Task: estimate the rev-vdW-DF2//r²SCAN+rVV10 result for HBr on Si(100)-(2×1) where every dimer carries one OH on one atom and one H on the other, the OH always on the same side of the row (coverage 0.85 per nm², reacted: split into Br (unbound) and H (on O), 1 Br-H bond opened) (remark: not checked against measurements; other products may be lower).
Answer: reactive adsorption energy from the gas (negative if exothermic) -0.50 eV

Q: What does rev-vdW-DF2//r²SCAN+rVV10 give for XeF$_{2}$ adsorbed on amorphous SiO$_{2}$ functionalized with Si-CH$_{3}$ groups at 4.1 per nm² (coverage 0.69 per nm², reacted: split into Xe (unbound), CH3F (with CH3 from the surface, unbound) and F (on Si), 2 Xe-F bonds opened) (remark: not checked against measurements; one small patch, and a learned potential made the glass; other products may be lower)?
A: The reactive adsorption energy from the gas (negative if exothermic) is -6.04 eV.